DFT results

crystal & symmetry & system & theory & remark & result \\
\hline
alpha-aluminum(III) oxide & R3̄c, #167 & F replacing O, charge 0, spin 1/2, about C2 symmetry, nucleus: Al with 1 F at 1.78 Å and 5 O at 1.85 to 1.97 Å, 2.96 Å from the atom with the most spin, mean of 2 alike & HSE06 & this charge is never the stable one & quadrupole coupling eQVzz/h of ²⁷Al -2.83 MHz; field-gradient asymmetry η 0.67; net spin on the atom (in its Voronoi cell) 0.009 electrons; net s spin on the atom (in its PAW sphere) 0.002 electrons; net p spin on the atom (in its PAW sphere) 0.002 electrons \\
aluminium nitride & - & Cl replacing N, charge +1, spin 1/2, about Cs symmetry, nucleus: Al with 3 N at 1.85 to 1.87 Å, 1 Cl at 2.46 Å and 2 Al at 2.59 to 2.60 Å, with the most spin & HSE06 & - & quadrupole coupling eQVzz/h of ²⁷Al 10.8 MHz; field-gradient asymmetry η 0.32; net spin on the atom (in its Voronoi cell) 0.313 electrons; net s spin on the atom (in its PAW sphere) 0.031 electrons; net p spin on the atom (in its PAW sphere) 0.082 electrons; net d spin on the atom (in its PAW sphere) 0.025 electrons \\